Computed values

1. Ca2Ag7 (Cmcm, #63), relaxed using the r2SCAN functional, b the shortest axis and c the longest: PBEsol mean Fermi velocity v_F 7.07 ×10⁵ m/s
2. A15 Mo3Ge, DFT-r2SCAN optimised crystal structure: LAK mean Fermi velocity v_F 6.61 ×10⁵ m/s
3. CaHgPb (P63/mmc, #194), DFT-r2SCAN optimised crystal structure: LAK mean Fermi velocity v_F 7.94 ×10⁵ m/s
4. BaMg4Si3 (P4/mmm, #123), DFT-r2SCAN optimised crystal structure: r2SCAN+SOC mean Fermi velocity v_F 3.98 ×10⁵ m/s
5. LuPdIn (P-62m, #189), DFT-r2SCAN optimised crystal structure: PBEsol mean Fermi velocity v_F 4.83 ×10⁵ m/s
6. LuPdAl (P-62m, #189), DFT-r2SCAN optimised crystal structure: PBEsol mean Fermi velocity v_F 5.18 ×10⁵ m/s
7. Sc3Ni4Si4 (Immm, #71), crystal structure from r²SCAN, cell edges a, b, c in order of increasing length: LAK mean Fermi velocity v_F 3.60 ×10⁵ m/s
8. SrPdIn (Pnma), r2SCAN structure, axes b < a < c: LAK mean Fermi velocity v_F 5.85 ×10⁵ m/s
9. Pt5TlSi (P4/mmm, #123), DFT-r2SCAN optimised crystal structure: PBEsol mean Fermi velocity v_F 5.56 ×10⁵ m/s
10. Mg2Au (Pnma), r2SCAN structure, axes b < a < c: PBEsol mean Fermi velocity v_F 10.4 ×10⁵ m/s
11. α-NbPd3, DFT-r2SCAN optimised crystal structure: r2SCAN+SOC mean Fermi velocity v_F 5.57 ×10⁵ m/s
12. BaPd (Cmcm, #63), r²SCAN geometry, a < c < b setting: r2SCAN+SOC mean Fermi velocity v_F 4.73 ×10⁵ m/s